Computed values

## SF₆ adsorbed on amorphous Si₃N₄ with 4.3 NH₂ and 4.3 NH per nm², coverage 0.86 per nm², intact
r2SCAN+rVV10 results
remark: one small patch, and a learned potential made the glass; the surface is metastable, as it has a lower form
shortest nonbonded distance from F of the adsorbed species to H of the substrate surface: 2.27 Å
largest change in sulfur-fluorine bond length on adsorption: 0.009 Å

## hexafluorobutadiene adsorbed on α-cristobalite SiO2(101) with 2.4 OSiMe3 and 2.4 OH per nm², coverage 0.61 per nm², intact
r2SCAN+rVV10 results
remark: one of several forms of this termination; at best metastable, as a reacted form is lower in r2SCAN+rVV10
shortest nonbonded distance from F of the adsorbed species to H of the substrate surface: 2.38 Å